Relaxed structures from a DFT study of the aqueous cleavage of the Y-O bond of Y(OH)F(H2O)-OY(OH)2(H2O) (a cluster model of Y2O3) by water; 3 further explicit waters, hydrolysis

They can include metastable forms and fragments. Learned potentials proposed many of the starting structures.

The products' complex (1 F, 15 H, 10 O and 2 Y atoms, singlet), relaxed in B3LYP-D4 in a continuum of water:
28
pbc="F F F"
O -0.428 1.896 2.017
Y -0.671 2.188 -0.167
O -0.39 1.016 -2.199
O -2.558 1.029 -0.059
O 1.671 1.845 -0.191
Y 0.372 -1.809 0.327
O -0.48 -1.46 -1.709
O -1.88 -1.26 0.879
F 0.278 -3.487 1.632
O 1.49 -3.589 -0.93
O 0.601 -0.434 2.269
O -1.056 4.241 -0.625
O 2.204 -0.63 -0.174
H -1.197 1.996 2.595
H -0.431 -0.017 -2.044
H -3.088 0.916 -0.86
H -2.194 -0.351 0.504
H 1.934 0.834 -0.192
H -2.091 -1.245 1.825
H 2.164 2.253 0.536
H 1.936 -3.335 -1.754
H 1.516 -0.297 2.556
H 0.183 0.509 2.206
H 0.425 1.187 -2.694
H 2.129 -4.138 -0.448
H -1.783 4.833 -0.393
H 2.697 -0.882 -0.967
H -1.352 -1.808 -1.937
